First-principles data

Formula & Space group & Theory & Remark & Bulk/shear modulus ratio & Longitudinal sound velocity [km s⁻¹] & Transverse sound velocity [km s⁻¹] & Average sound velocity [km s⁻¹] & Debye temperature (ΘD) [K] & Minimum lattice thermal conductivity κ_min [W/mK] \\
\hline
rubidium magnesium rhodium fluoride (RbMgRhF6) & Imma, No. 74 & r2SCAN & - & 1.56 & 4.82 & 2.83 & 3.14 & 378 & 0.95 \\
nickel chromium tin oxide (Ni2CrSnO6) & R3, No. 146 & r²SCAN+U & metallic, and in good metals electrons carry most of the heat & 2.26 & 7.25 & 3.83 & 4.28 & 586 & 1.8 \\
CaVAsO6 & P-31c, No. 163 & r2SCAN & - & 2.25 & 6.93 & 3.66 & 4.09 & 537 & 1.5 \\
TcO2F3 & P-1, No. 2 & r²SCAN+rVV10 & - & 2.35 & 2.66 & 1.39 & 1.55 & 192 & 0.52 \\
Sr-Ca-Pd compound Sr2CaPd & Pnma, No. 62 & r2SCAN & metallic, and in good metals electrons carry most of the heat & 2.11 & 3.21 & 1.73 & 1.93 & 173 & 0.34 \\
Nb4CAs2 & Pbam, No. 55 & r2SCAN & metallic, and in good metals electrons carry most of the heat & 1.97 & 6.23 & 3.43 & 3.82 & 451 & 1.1 \\
VTe4O12 & P1, No. 1 & r2SCAN & - & 1.41 & 4.57 & 2.76 & 3.05 & 381 & 0.99 \\
CoTi3S6 & P-31c & r2SCAN & metallic, and in good metals electrons carry most of the heat & 1.30 & 6.13 & 3.78 & 4.17 & 481 & 1.1 \\